Simulation summary

| formula | symmetry | theory | remark | mixing energy relative to Na₃SbS₂Se₂ and K₃SbS₂Se₂ in the Fmm2 structure [meV atom⁻¹] |
|---|---|---|---|---|
| K₂NaSbS₂Se₂ | Fmm2 | HSE06 | doubtful: it includes the strain energy of another functional's geometry | -0.318 |